DFT-HSE06 gives RaCaScBiO6 [F-43m] a density of 7.124 g/cm³, a mean distance to the nearest neighbour of 2.246 Å, a lattice constant a of 8.312 Å and a mean distance from the Bi site to its 6 nearest neighbours of 2.070 Å.
DFT-r2SCAN predicts that Fe₃CuN [Pm-3m] has a density of 7.491 g/cm³, a mean distance to the nearest neighbour of 2.051 Å, a lattice constant a of 3.787 Å and a mean distance from the Fe site to its 2 nearest neighbours of 1.894 Å. When Fe3CuN (antiperovskite, Pm-3m) is measured, a = 3.774 Å (polycrystalline 80 nm film on Si(001), XRD).
DFT-PBEsol gives CsAu₂Br₃ [Cmcm] a density of 6.629 g/cm³, a mean distance to the nearest neighbour of 2.791 Å, a lattice constant a of 10.60 Å, a lattice constant c of 5.549 Å and a mean distance from the Au site to its 6 nearest neighbours of 2.770 Å.
DFT-PBEsol predicts that AgCeCu₂ [P6₃/mmc] has a density of 8.660 g/cm³, a mean distance to the nearest neighbour of 2.718 Å, a lattice constant a of 4.440 Å, a lattice constant c of 8.424 Å and a mean distance from the Ag site to its 6 nearest neighbours of 2.672 Å.
DFT-r2SCAN gives CoPdCu4Zn6 [I4/mmm] a density of 8.960 g/cm³, a mean distance to the nearest neighbour of 2.522 Å, a lattice constant a of 4.063 Å, a lattice constant c of 18.23 Å and a mean distance from the Co site to its 14 nearest neighbours of 2.708 Å.
DFT-r2SCAN gives Hf₂ZrGe₂ [P4/mbm] a density of 10.38 g/cm³, a mean distance to the nearest neighbour of 2.709 Å, a lattice constant a of 7.165 Å, a lattice constant c of 3.700 Å and a mean distance from the Zr site to its 4 nearest neighbours of 2.812 Å.
DFT-r2SCAN predicts that Ir₄Cd₃Si [I4/mmm] has a density of 15.13 g/cm³, a mean distance to the nearest neighbour of 2.677 Å, a lattice constant a of 4.373 Å, a lattice constant c of 13.02 Å and a mean distance from the Cd site to its first shell of neighbours of 2.889 Å.
DFT-HSE06 predicts that TlCaSbCl₆ [P312] has a density of 3.170 g/cm³, a mean distance to the nearest neighbour of 2.738 Å, a lattice constant a of 7.076 Å, a lattice constant c of 6.993 Å and a mean distance from the Tl site to its 6 nearest neighbours of 3.280 Å.
DFT-r2SCAN predicts that Sr₆IrO [P-31m] has a density of 3.783 g/cm³, a mean distance to the nearest neighbour of 2.706 Å, a lattice constant a of 7.230 Å, a lattice constant c of 7.116 Å and a mean distance from the Sr site to its 2 nearest neighbours of 2.775 Å.
DFT-r2SCAN gives Pd3Ni3Ge2Si2 [Cm] a density of 8.213 g/cm³, a mean distance to the nearest neighbour of 2.344 Å, a lattice constant a of 12.76 Å, a lattice constant b of 3.830 Å, a lattice constant c of 6.775 Å and a β of the conventional cell of 121.7 °.
rev-vdW-DF2 gives Zr₂TiCrS₈ [P-3m1] a density of 3.721 g/cm³, a mean distance to the nearest neighbour of 2.480 Å, a lattice constant a of 3.525 Å, a lattice constant c of 22.34 Å and a mean distance from the Cr site to its 6 nearest neighbours of 2.385 Å.
DFT-r2SCAN predicts that Sr3PbH2 [Cmcm] has a density of 4.753 g/cm³, a mean distance to the nearest neighbour of 2.608 Å, a lattice constant a of 9.570 Å, a lattice constant b of 12.38 Å, a lattice constant c of 5.569 Å and a mean distance from the Sr site to its first shell of neighbours of 2.423 Å.
DFT-HSE06 predicts that ordered In₀.₂₅Ga₀.₃₇₅Al₀.₃₇₅As [P3m1] (30% unlike-species pairs, P3m1 ordering) has a density of 4.798 g/cm³, a mean distance to the nearest neighbour of 2.481 Å, a lattice constant a of 4.077 Å and a lattice constant c of 26.91 Å.
DFT-r2SCAN predicts that HfPdNiAl [P-6m2] has a density of 9.924 g/cm³, a mean distance to the nearest neighbour of 2.558 Å, a lattice constant a of 4.152 Å, a lattice constant c of 8.308 Å and a shortest distance from Pd to another atom of 2.542 Å.
DFT-HSE06 predicts that KCaSbCl₆ [P312] has a density of 2.333 g/cm³, a mean distance to the nearest neighbour of 2.731 Å, a lattice constant a of 7.058 Å and a mean distance from the K site to its 6 nearest neighbours of 3.214 Å.
DFT-r2SCAN gives Sc₂Ag [I4/mmm] a density of 4.983 g/cm³, a mean distance to the nearest neighbour of 2.959 Å, a lattice constant a of 3.316 Å, a lattice constant c of 11.99 Å and a mean distance from the Sc site to its 12 nearest neighbours of 3.206 Å.
DFT-PBEsol gives RbKNaP [P63mc] a density of 2.357 g/cm³, a mean distance to the nearest neighbour of 3.235 Å, a lattice constant a of 5.223 Å, a lattice constant c of 10.65 Å and a mean distance from the P site to its 3 nearest neighbours of 3.015 Å.
DFT-PBEsol gives PuGe₂ [P6/mmm] (remark: not the ground state) a density of 10.66 g/cm³, a mean distance to the nearest neighbour of 2.698 Å, a lattice constant a of 4.306 Å and a mean distance from the Ge site to its 3 nearest neighbours of 2.486 Å. Experimentally, PuGe2 (ThSi2 type, I41/amd) has a density of 10.98 g/cm³ (Ge-rich, X-ray density).
DFT-PBEsol gives Cs₂CuAsCl₆ [Fm-3m] a density of 4.080 g/cm³, a mean distance to the nearest neighbour of 2.697 Å and a lattice constant a of 10.02 Å.
DFT-PBEsol predicts that MnNi₂Al [P4/mmm] has a density of 7.081 g/cm³, a mean distance to the nearest neighbour of 2.503 Å, a lattice constant a of 3.760 Å, a lattice constant c of 3.306 Å and a mean distance from the Ni site to its 12 nearest neighbours of 2.555 Å.
DFT-r2SCAN gives Zn₂MnO₃ [P-3m1] a density of 6.363 g/cm³, a mean distance to the nearest neighbour of 2.159 Å, a lattice constant a of 3.069 Å, a lattice constant c of 7.479 Å and a mean distance from the Zn site to its 6 nearest neighbours of 2.151 Å.
DFT-r2SCAN predicts that MoWRu2Ni4Si10 [C2] has a density of 6.497 g/cm³, a mean distance to the nearest neighbour of 2.363 Å, a lattice constant a of 5.536 Å, a lattice constant b of 16.63 Å, a lattice constant c of 5.540 Å and a β of the conventional cell of 91.02 °.
DFT-HSE06 predicts that PbAg2SnS4 [I222] has a density of 5.678 g/cm³, a mean distance to the nearest neighbour of 2.492 Å, a lattice constant a of 6.882 Å, a lattice constant b of 7.553 Å, a lattice constant c of 7.538 Å and a mean distance from the Pb site to its 4 nearest neighbours of 3.033 Å.
DFT-r2SCAN gives BaNi₄O₇ [P6₃/m] a density of 5.546 g/cm³, a mean distance to the nearest neighbour of 1.951 Å, a lattice constant a of 4.924 Å, a lattice constant c of 13.81 Å and a mean distance from the Ni site to its first shell of neighbours of 1.883 Å.